DFT results

[optB88-vdW on rev-vdW-DF2 geometries] bare AlN(10-10), ordered monolayer of the carboxylic acid C13H10O2 (R-COOH → RCOO* + H*, R = biphenyl-4-yl, H* on a surface anion) (remark: this kind of calculation missed its lab check): packing density with the lowest energy per molecule among 2.59, 3.24 and 4.32 = 3.24 molecules/nm²
[DFT-r2SCAN] Mo replacing Al at the coincidence interface between Al3Sc(111) and Ru(0001), lowest-energy site, 1 solute per 0.87 nm², 3:13 coincidence of surface cells, 16.1° rotation, Ru strained 2.7% and 2.7% (remark: an idealized interface, with no sites tried inside the Ru): closest Mo-Al separation at the solute atom = 2.77 Å, closest Mo-Sc separation at the solute atom = 2.83 Å, Mo solute charge from Bader analysis = -1.26 e, Voronoi volume VV of solute Mo = 16.3 Å^3